r²SCAN predicts that Pt3Se8 [R-3] has a lattice parameter a of 8.768 Å, a c lattice constant of 10.43 Å, a calculated density of 8.734 g/cm³, an average nearest-neighbor distance ⟨dNN⟩ of 2.505 Å and an average bond length from Se to its 3 closest atoms of 2.526 Å.
As measured, unstrained GaAs0.5Sb0.5 (alloy, F-43m) has a band gap of 0.81 eV. HISS gives Ga2AsSb [P3m1] (+1.2% uniaxial strain along [11-20]) a calculated electronic band gap of 0.46 eV.
r²SCAN gives stannite Cu2CdSiTe4 [I-42m] (+1% biaxial strain in the (001) plane) a cell volume per atom of 28.2 A^3/atom.
GGA-PBEsol gives PdAuAgSn [I-4m2] a wavenumber of the lowest-lying optical phonon at the Brillouin zone centre (negative if imaginary) of 87.30 cm-1.
r2SCAN+SOC predicts that CsKH2I4 [I422] has a calculated lowest direct bandgap of 4.011 eV.
r²SCAN gives Sr6GeO8 [Fm-3m] a formation energy of -2.73 eV atom⁻¹.
HSE gives Al5Si [P-62m] a calculated electronic band gap of 0.00 eV.
r²SCAN gives Y4ZrNbZn6 [C2/m] a cell volume per atom of 20.5 A^3/atom.
GGA-PBEsol predicts that NaLuRuH6 [F-43m] has a Hill-averaged Poisson ratio of 0.217, a longitudinal wave speed cL in a polycrystal of 4.778 km s⁻¹, a transverse sound velocity vt of the polycrystalline aggregate of 2.871 km s⁻¹ and a Debye temperature (elastic) of 456.5 K.
GGA-PBEsol gives FrMnCl3 [P63/mmc] (remark: not the ground state) a net magnetization of 1.00 μ_B/atom.
HSE predicts that NbRuAl2 [P4/mmm] has a C13 of 113.1 GPa, a C33 of 279.5 GPa, a C44 of 123.9 GPa, a Hill-averaged Poisson ratio of 0.246, a longitudinal wave speed cL in a polycrystal of 6.894 km s⁻¹ and a transverse sound velocity vt of the polycrystalline aggregate of 4.000 km s⁻¹.
GGA-PBEsol predicts that BaRh2GeAs [I4mm] (+3% biaxial strain in the (001) plane) has a density of electronic states g(E) within roughly 0.2 eV on either side of the Fermi level of 0.628 states/eV per atom, an E_strain of 17.30 meV/atom and an average in-plane normal stress (+ tensile, − compressive) of 3.910 GPa.